Relaxed structures from a DFT study of Co(cyclo[C(CHCH3)CHCHCHCH])(EtCp) adsorbed on Co/Si-terminated CoSi2(110)

They can include metastable forms and reference structures, such as a clean host or a free molecule. Learned potentials proposed many of the starting structures, and made any amorphous part.

A slab (C14Co41H17Si80), relaxed in rev-vdW-DF2 with the first 72 atoms held:
152
Lattice="13.1029 0 0 -4.3676 12.3535 0 0 0 25" pbc="T T F"
Co 0 0 6
Co 6.551 0 6
Si 2.184 0.772 6
Si 8.735 0.772 6
Si 0 2.316 6
Si 6.551 2.316 6
Co 2.184 3.088 6
Co 8.735 3.088 6
Si 4.368 3.861 6
Si 10.919 3.861 6
Si 2.184 5.405 6
Si 8.735 5.405 6
Co -2.184 6.177 6
Co 4.368 6.177 6
Si 0 6.949 6
Si 6.551 6.949 6
Si -2.184 8.493 6
Si 4.368 8.493 6
Co 0 9.265 6
Co 6.552 9.265 6
Si 2.184 10.037 6
Si 8.735 10.037 6
Si 0 11.581 6
Si 6.551 11.581 6
Co 3.276 0 7.891
Co 9.827 0 7.891
Si 5.46 0.772 7.891
Si 12.011 0.772 7.891
Si 3.276 2.316 7.891
Si 9.827 2.316 7.891
Co -1.092 3.088 7.891
Co 5.459 3.088 7.891
Si 1.092 3.861 7.891
Si 7.643 3.861 7.891
Si -1.092 5.405 7.891
Si 5.46 5.405 7.891
Co 1.092 6.177 7.891
Co 7.643 6.177 7.891
Si 3.276 6.949 7.891
Si 9.827 6.949 7.891
Si 1.092 8.493 7.891
Si 7.643 8.493 7.891
Co -3.276 9.265 7.891
Co 3.276 9.265 7.891
Si -1.092 10.037 7.891
Si 5.46 10.037 7.891
Si -3.276 11.581 7.891
Si 3.276 11.581 7.891
Co 0 0 9.783
Co 6.551 0 9.783
Si 2.184 0.772 9.783
Si 8.735 0.772 9.783
Si 0 2.316 9.783
Si 6.551 2.316 9.783
Co 2.184 3.088 9.783
Co 8.735 3.088 9.783
Si 4.368 3.861 9.783
Si 10.919 3.861 9.783
Si 2.184 5.405 9.783
Si 8.735 5.405 9.783
Co -2.184 6.177 9.783
Co 4.368 6.177 9.783
Si 0 6.949 9.783
Si 6.551 6.949 9.783
Si -2.184 8.493 9.783
Si 4.368 8.493 9.783
Co 0 9.265 9.783
Co 6.552 9.265 9.783
Si 2.184 10.037 9.783
Si 8.735 10.037 9.783
Si 0 11.581 9.783
Si 6.551 11.581 9.783
Co -1.106 3.126 11.644
Co 5.444 3.082 11.591
Co 1.051 6.201 11.605
Si 3.222 6.962 11.641
Co 3.311 9.279 11.614
Co 5.509 12.327 11.597
Co 3.291 0.02 11.746
Si 5.521 0.807 11.674
Si 12.046 0.8 11.687
Si 9.85 2.276 11.656
Si 3.274 2.38 11.68
Si 7.627 3.789 11.678
Si 1.07 3.901 11.675
Si -1.15 5.442 11.739
Si 5.392 5.372 11.686
Co 7.611 6.127 11.735
Si 9.794 6.944 11.713
Si 1.115 8.519 11.662
Co 9.81 9.246 11.708
Si -1.09 10.027 11.706
Si 5.514 9.998 11.736
Si -3.282 11.583 11.701
Si 3.333 11.59 11.671
Si 7.627 8.474 11.755
Si 2.109 1.026 13.417
Si 0.291 11.594 13.391
Co 0.035 0.117 13.543
Co 8.688 2.796 13.51
Si 8.729 5.152 13.499
Co 4.086 6.061 13.512
Si 6.306 6.866 13.478
Si -0.105 6.998 13.516
Si 4.287 8.414 13.538
Co 0.151 9.333 13.51
Si 6.623 11.541 13.52
Co 6.764 0.139 13.552
Si 6.425 2.406 13.582
Si -0.013 2.467 13.612
Co 2.222 3.307 13.561
Si 4.465 3.787 13.572
Si 10.859 3.818 13.571
Co 10.778 6.28 13.646
Si 2.364 10.12 13.582
Si 9.03 0.543 13.691
Si 1.845 5.593 13.705
Si -2.121 8.63 13.704
Co 6.529 9.211 13.669
Si 8.773 10.107 13.66
C 8.286 5.794 15.229
C 7.019 6.63 15.246
C 9.48 6.763 15.206
C 7.423 8.088 15.441
Co -3.021 9.75 15.45
H 0.47 9.392 15.576
H -1.011 11.921 15.597
C 8.924 8.127 15.655
H 10.324 6.434 15.848
C 6.416 9.002 15.801
H 8.339 5.026 16.015
H 6.263 6.291 15.969
H 5.448 8.517 15.984
C -1.65 11.251 16.17
H 7.39 10.901 16.261
H 0.833 0.1 16.391
H 5.618 10.889 16.434
H -0.518 7.269 16.59
C 0.107 9.355 16.632
C 6.532 10.291 16.567
C -2.976 11.546 16.61
C -1.247 9.988 16.718
H 8.976 8.067 16.764
H 1.196 7.513 16.976
C 0.187 7.919 17.132
H 0.83 9.99 17.177
C -3.409 10.46 17.415
C -2.343 9.507 17.476
H 6.626 10.077 17.649
H 8.74 10.37 17.922
H -2.365 8.564 18.017
H -0.042 7.853 18.206

A slab (C14Co41H17Si80), relaxed in rev-vdW-DF2 with the first 72 atoms held:
152
Lattice="13.1029 0 0 -4.3676 12.3535 0 0 0 25" pbc="T T F"
Co 0 0 6
Co 6.551 0 6
Si 2.184 0.772 6
Si 8.735 0.772 6
Si 0 2.316 6
Si 6.551 2.316 6
Co 2.184 3.088 6
Co 8.735 3.088 6
Si 4.368 3.861 6
Si 10.919 3.861 6
Si 2.184 5.405 6
Si 8.735 5.405 6
Co -2.184 6.177 6
Co 4.368 6.177 6
Si 0 6.949 6
Si 6.551 6.949 6
Si -2.184 8.493 6
Si 4.368 8.493 6
Co 0 9.265 6
Co 6.552 9.265 6
Si 2.184 10.037 6
Si 8.735 10.037 6
Si 0 11.581 6
Si 6.551 11.581 6
Co 3.276 0 7.891
Co 9.827 0 7.891
Si 5.46 0.772 7.891
Si 12.011 0.772 7.891
Si 3.276 2.316 7.891
Si 9.827 2.316 7.891
Co -1.092 3.088 7.891
Co 5.459 3.088 7.891
Si 1.092 3.861 7.891
Si 7.643 3.861 7.891
Si -1.092 5.405 7.891
Si 5.46 5.405 7.891
Co 1.092 6.177 7.891
Co 7.643 6.177 7.891
Si 3.276 6.949 7.891
Si 9.827 6.949 7.891
Si 1.092 8.493 7.891
Si 7.643 8.493 7.891
Co -3.276 9.265 7.891
Co 3.276 9.265 7.891
Si -1.092 10.037 7.891
Si 5.46 10.037 7.891
Si -3.276 11.581 7.891
Si 3.276 11.581 7.891
Co 0 0 9.783
Co 6.551 0 9.783
Si 2.184 0.772 9.783
Si 8.735 0.772 9.783
Si 0 2.316 9.783
Si 6.551 2.316 9.783
Co 2.184 3.088 9.783
Co 8.735 3.088 9.783
Si 4.368 3.861 9.783
Si 10.919 3.861 9.783
Si 2.184 5.405 9.783
Si 8.735 5.405 9.783
Co -2.184 6.177 9.783
Co 4.368 6.177 9.783
Si 0 6.949 9.783
Si 6.551 6.949 9.783
Si -2.184 8.493 9.783
Si 4.368 8.493 9.783
Co 0 9.265 9.783
Co 6.552 9.265 9.783
Si 2.184 10.037 9.783
Si 8.735 10.037 9.783
Si 0 11.581 9.783
Si 6.551 11.581 9.783
Si 11.989 0.799 11.649
Co 1.101 6.18 11.606
Co 7.668 6.179 11.616
Co 3.234 9.235 11.617
Si 3.307 11.545 11.607
Co 5.46 12.34 11.61
Si 5.486 0.78 11.677
Si 3.285 2.305 11.7
Si 9.831 2.321 11.688
Co -1.086 3.107 11.66
Co 5.479 3.095 11.662
Si 1.099 3.869 11.674
Si 7.676 3.862 11.696
Si -1.093 5.438 11.694
Si 5.457 5.407 11.682
Si 3.29 6.928 11.706
Si 9.855 6.981 11.709
Si 7.621 8.505 11.717
Co 9.814 9.284 11.694
Si 5.437 9.995 11.707
Si -3.297 11.612 11.726
Co -1.084 12.33 11.727
Si 1.023 8.493 11.754
Si -1.103 9.977 11.799
Si 6.544 6.878 13.447
Si 0.182 11.508 13.415
Co 2.327 12.279 13.448
Co 12.922 0.052 13.518
Si 6.655 2.251 13.478
Co 2.185 3.139 13.511
Si 4.358 3.873 13.516
Si 10.966 3.951 13.549
Si 8.8 5.434 13.506
Si 2.184 9.956 13.544
Si 8.652 10.121 13.501
Si 6.437 11.557 13.529
Si 2.058 0.775 13.56
Si 8.804 0.812 13.567
Si 0.023 2.351 13.58
Co 8.806 3.131 13.555
Si 2.172 5.439 13.565
Co 4.38 6.186 13.581
Co -2.116 6.295 13.588
Si 0.125 6.843 13.562
Si 4.241 8.512 13.588
Co 6.467 9.216 13.597
Si -2.438 8.616 13.807
Co -0.085 9.105 13.793
C -0.427 11.681 15.2
C 2.56 0.012 15.297
H 6.344 8.839 15.438
Co 9.332 9.62 15.613
C -0.633 10.22 15.591
H 8.308 6.934 15.678
H 0.328 12.172 15.839
H 2.625 0.92 15.924
C 0.41 9.313 15.864
H 1.421 9.732 15.943
C 7.312 8.935 15.979
C -2.668 11.368 16.067
C 8.26 7.881 16.208
C -1.949 10.158 16.277
H 5.964 11.249 16.254
H 12.228 0.504 16.399
H -0.765 7.6 16.508
H 0.993 7.356 16.576
C 0.193 8.095 16.724
H -3.306 11.799 16.834
C 7.563 10.005 16.893
C 6.66 11.184 17.108
H -1.914 9.658 17.248
C 11.7 0.187 17.312
C 9.101 8.289 17.264
H 10.944 0.953 17.535
H 9.931 7.717 17.672
C 8.687 9.599 17.666
H 0.201 8.382 17.794
H 6.031 10.953 17.988
H 12.417 0.173 18.148
H 9.164 10.198 18.441

A slab (C14Co41H17Si80), relaxed in rev-vdW-DF2 with the first 72 atoms held:
152
Lattice="13.1029 0 0 -4.3676 12.3535 0 0 0 25" pbc="T T F"
Co 0 0 6
Co 6.551 0 6
Si 2.184 0.772 6
Si 8.735 0.772 6
Si 0 2.316 6
Si 6.551 2.316 6
Co 2.184 3.088 6
Co 8.735 3.088 6
Si 4.368 3.861 6
Si 10.919 3.861 6
Si 2.184 5.405 6
Si 8.735 5.405 6
Co -2.184 6.177 6
Co 4.368 6.177 6
Si 0 6.949 6
Si 6.551 6.949 6
Si -2.184 8.493 6
Si 4.368 8.493 6
Co 0 9.265 6
Co 6.552 9.265 6
Si 2.184 10.037 6
Si 8.735 10.037 6
Si 0 11.581 6
Si 6.551 11.581 6
Co 3.276 0 7.891
Co 9.827 0 7.891
Si 5.46 0.772 7.891
Si 12.011 0.772 7.891
Si 3.276 2.316 7.891
Si 9.827 2.316 7.891
Co -1.092 3.088 7.891
Co 5.459 3.088 7.891
Si 1.092 3.861 7.891
Si 7.643 3.861 7.891
Si -1.092 5.405 7.891
Si 5.46 5.405 7.891
Co 1.092 6.177 7.891
Co 7.643 6.177 7.891
Si 3.276 6.949 7.891
Si 9.827 6.949 7.891
Si 1.092 8.493 7.891
Si 7.643 8.493 7.891
Co -3.276 9.265 7.891
Co 3.276 9.265 7.891
Si -1.092 10.037 7.891
Si 5.46 10.037 7.891
Si -3.276 11.581 7.891
Si 3.276 11.581 7.891
Co 0 0 9.783
Co 6.551 0 9.783
Si 2.184 0.772 9.783
Si 8.735 0.772 9.783
Si 0 2.316 9.783
Si 6.551 2.316 9.783
Co 2.184 3.088 9.783
Co 8.735 3.088 9.783
Si 4.368 3.861 9.783
Si 10.919 3.861 9.783
Si 2.184 5.405 9.783
Si 8.735 5.405 9.783
Co -2.184 6.177 9.783
Co 4.368 6.177 9.783
Si 0 6.949 9.783
Si 6.551 6.949 9.783
Si -2.184 8.493 9.783
Si 4.368 8.493 9.783
Co 0 9.265 9.783
Co 6.552 9.265 9.783
Si 2.184 10.037 9.783
Si 8.735 10.037 9.783
Si 0 11.581 9.783
Si 6.551 11.581 9.783
Si 1.169 8.442 11.52
Co 5.434 3.121 11.607
Co 1.104 6.17 11.628
Co 7.635 6.16 11.62
Co 3.272 9.296 11.646
Co 5.518 12.329 11.628
Si 5.49 0.817 11.715
Si 9.775 2.263 11.667
Si 3.265 2.361 11.7
Co 12.002 3.037 11.726
Si 7.618 3.844 11.687
Si 1.08 3.871 11.661
Si -1.082 5.392 11.662
Si 5.431 5.436 11.719
Si 9.805 6.931 11.683
Si 3.305 6.965 11.701
Si 7.622 8.458 11.662
Si -1.033 10.021 11.724
Si 5.472 10.024 11.696
Si -3.244 11.613 11.729
Si 3.305 11.618 11.692
Co -1.053 12.351 11.733
Si 12.062 0.702 11.759
Co -3.245 9.272 11.752
Si 8.579 10.084 13.349
Si 10.68 3.84 13.382
Co 0.317 9.103 13.375
Si 2.251 0.957 13.522
Si 0.014 2.27 13.511
Si 4.344 3.917 13.531
Co 10.866 6.076 13.495
Si 6.599 6.914 13.542
Si -1.982 8.422 13.519
Si 0.164 11.426 13.514
Co 6.695 0.176 13.567
Si 8.93 0.669 13.614
Si 6.312 2.448 13.635
Co 8.583 2.944 13.558
Co 2.123 3.237 13.556
Si 8.65 5.345 13.587
Si 2.185 5.519 13.563
Co 4.373 6.259 13.596
Si -0.058 6.833 13.584
Si 4.296 8.566 13.578
Co 6.527 9.236 13.558
Si 6.529 11.596 13.631
Si 2.351 10.206 13.662
Co -4.278 12.295 13.767
C -0.897 11.467 15.192
C 2.914 0.537 15.277
C -2.12 10.615 15.337
C -2.087 9.158 15.383
H 3.625 1.29 15.639
Co 0.399 1.978 15.647
H -0.867 4.58 15.597
C -3.251 11.421 15.605
H -1.085 8.837 15.728
H 8.92 8.626 15.774
H 10.696 2.362 15.922
C 1.594 0.432 16.025
H -0.169 11.204 15.985
H 8.979 10.976 16.094
C -0.639 3.724 16.23
H 10.09 7.378 16.213
C 9.924 8.466 16.2
C 11.65 2.562 16.406
H 1.542 5.363 16.406
H 3.295 3.547 16.492
H 1.741 0.414 17.121
C 0.53 3.609 17.056
C 1.586 4.655 17.249
H 9.921 8.836 17.239
C 12.331 1.694 17.31
C 3.006 4.109 17.394
H 3.727 4.93 17.523
H 11.986 0.719 17.647
C 0.434 2.362 17.72
H 1.322 5.237 18.152
H 3.102 3.438 18.262
H 1.175 1.961 18.408

A slab (C14Co41H17Si80), relaxed in rev-vdW-DF2 with the first 72 atoms held:
152
Lattice="13.1029 0 0 -4.3676 12.3535 0 0 0 25" pbc="T T F"
Co 0 0 6
Co 6.551 0 6
Si 2.184 0.772 6
Si 8.735 0.772 6
Si 0 2.316 6
Si 6.551 2.316 6
Co 2.184 3.088 6
Co 8.735 3.088 6
Si 4.368 3.861 6
Si 10.919 3.861 6
Si 2.184 5.405 6
Si 8.735 5.405 6
Co -2.184 6.177 6
Co 4.368 6.177 6
Si 0 6.949 6
Si 6.551 6.949 6
Si -2.184 8.493 6
Si 4.368 8.493 6
Co 0 9.265 6
Co 6.552 9.265 6
Si 2.184 10.037 6
Si 8.735 10.037 6
Si 0 11.581 6
Si 6.551 11.581 6
Co 3.276 0 7.891
Co 9.827 0 7.891
Si 5.46 0.772 7.891
Si 12.011 0.772 7.891
Si 3.276 2.316 7.891
Si 9.827 2.316 7.891
Co -1.092 3.088 7.891
Co 5.459 3.088 7.891
Si 1.092 3.861 7.891
Si 7.643 3.861 7.891
Si -1.092 5.405 7.891
Si 5.46 5.405 7.891
Co 1.092 6.177 7.891
Co 7.643 6.177 7.891
Si 3.276 6.949 7.891
Si 9.827 6.949 7.891
Si 1.092 8.493 7.891
Si 7.643 8.493 7.891
Co -3.276 9.265 7.891
Co 3.276 9.265 7.891
Si -1.092 10.037 7.891
Si 5.46 10.037 7.891
Si -3.276 11.581 7.891
Si 3.276 11.581 7.891
Co 0 0 9.783
Co 6.551 0 9.783
Si 2.184 0.772 9.783
Si 8.735 0.772 9.783
Si 0 2.316 9.783
Si 6.551 2.316 9.783
Co 2.184 3.088 9.783
Co 8.735 3.088 9.783
Si 4.368 3.861 9.783
Si 10.919 3.861 9.783
Si 2.184 5.405 9.783
Si 8.735 5.405 9.783
Co -2.184 6.177 9.783
Co 4.368 6.177 9.783
Si 0 6.949 9.783
Si 6.551 6.949 9.783
Si -2.184 8.493 9.783
Si 4.368 8.493 9.783
Co 0 9.265 9.783
Co 6.552 9.265 9.783
Si 2.184 10.037 9.783
Si 8.735 10.037 9.783
Si 0 11.581 9.783
Si 6.551 11.581 9.783
Co 11.999 3.101 11.642
Co 1.097 6.184 11.635
Co 7.652 6.197 11.626
Co 3.281 9.283 11.629
Co 9.789 9.268 11.634
Co -1.085 12.344 11.627
Co 5.489 12.333 11.635
Si 5.453 0.708 11.701
Si 12.032 0.781 11.687
Si 3.244 2.308 11.701
Si 9.822 2.328 11.716
Co 5.47 3.085 11.728
Si 1.093 3.86 11.696
Si 7.708 3.896 11.713
Si -1.103 5.423 11.702
Si 5.451 5.438 11.689
Si 9.846 6.946 11.703
Si 3.284 6.964 11.688
Si 1.087 8.513 11.69
Si -1.1 10.012 11.695
Si -3.28 11.599 11.692
Si 3.241 11.578 11.695
Si 7.588 8.527 11.783
Si 5.497 9.999 11.761
Si 6.658 2.186 13.319
Si 8.81 0.684 13.47
Si -0.025 2.315 13.548
Si 4.268 3.968 13.455
Si 0.009 6.939 13.543
Si 6.602 6.895 13.526
Si -0.07 11.571 13.55
Co 13.095 0.006 13.551
Si 2.207 0.761 13.561
Co 2.169 3.106 13.576
Si 10.932 3.859 13.552
Si 8.714 5.42 13.591
Si 2.15 5.452 13.561
Co -2.185 6.186 13.569
Co 4.376 6.262 13.583
Si -2.22 8.523 13.569
Si 4.274 8.634 13.602
Co 0.004 9.263 13.564
Si 2.241 10.009 13.612
Si 8.785 10.046 13.55
Si 6.548 11.59 13.609
Co 8.701 2.998 13.735
Co 2.197 12.32 13.762
Co 6.496 9.261 13.88
Co 4.518 11.275 14.946
C 6.602 1.489 15.29
C 8.044 1.96 15.539
H 4.659 6.374 15.53
H 5.785 2.167 15.597
C 6.511 0.116 15.818
C 8.352 3.314 15.822
H 7.483 3.982 15.88
H 7.526 7.687 15.977
C 6.695 8.392 16.007
C 6.85 9.8 15.974
H 7.809 10.312 16.037
C 8.768 0.755 16.064
H 1.21 12.069 16.215
C 3.422 12.121 16.419
H 10.408 3.105 16.5
H 9.802 4.769 16.484
C 5.378 8.092 16.54
C 5.615 10.412 16.487
H 9.727 0.886 16.564
C 4.794 6.737 16.612
C 9.519 3.724 16.679
H 2.692 7.243 16.828
C 4.745 9.297 16.82
H 5.531 6.013 17.006
H 3.743 9.381 17.237
H 5.729 11.256 17.175
H 3.086 5.572 17.267
C 3.449 6.609 17.313
H 3.478 11.485 17.302
H 9.247 3.645 17.748
H 3.522 6.903 18.371
